Q: What does DFT (r2SCAN) give for ordered GaP0.8Sb0.2 (R3m, no. 160) (external pressure of 6 GPa)?
A: The lowest optical phonon at the zone centre (negative if imaginary) is 39.86 cm⁻¹.

Q: What does HISS give for RuPt2Li (P4/mmm) (on the lattice of RuPt2Au)?
A: The density of states within about 0.2 eV of the Fermi level is 0.574 states/eV per atom and the mean Fermi velocity is 5.377 10⁵ m/s.

Q: What does DFT (r2SCAN) give for Ba2Ag2S2Se (C2/m, no. 12) ((001) plane strained biaxially by +3%)?
A: The lowest optical phonon at the zone centre (negative if imaginary) is 46.98 cm⁻¹.

Task: estimate the hybrid DFT (HSE06) result for WAlO4 (Cmmm, no. 65) ((001) plane strained biaxially by +2%).
Answer: calculated band gap 0.00 eV

Q: What does hybrid DFT (HSE06) give for Cu2CdSnS2Se2 (C2, no. 5)?
A: The volume is 23.1 Å³ per atom.

Task: estimate the PET-OMAD-S (machine-learned potential) result for Sc3InAlN5 (Imm2).
Answer: volume 10.9 Å³ per atom

Q: What does hybrid DFT (HSE06) give for MnCu2SnTe3Se (Cm, no. 8)?
A: The volume is 28.4 Å³ per atom.

Task: estimate the r2SCAN+D3(BJ) result for AgAuS2 (C2/m, no. 12).
Answer: volume 20.0 Å³ per atom

Task: estimate the DFT (PBEsol) result for Sc2HfPd (P4/mmm).
Answer: elastic Debye temperature 286.6 K

Q: What does r2SCAN+D4 give for K2MgCl2I2 (I4/mmm)?
A: The volume is 31.4 Å³ per atom.

Q: What does DFT (r2SCAN) give for MgGaPO (Pca21, no. 29)?
A: The mean electron mass is 0.29 electron masses.

Task: estimate the DFT (PBEsol) result for PbGe7 (P-4m2, no. 115).
Answer: elastic constant C33 90.69 GPa, elastic constant C44 40.79 GPa, Poisson's ratio (Hill average) 0.263, longitudinal speed of sound in a polycrystal 4.127 km/s, transverse speed of sound in a polycrystal 2.341 km/s and elastic Debye temperature 265.4 K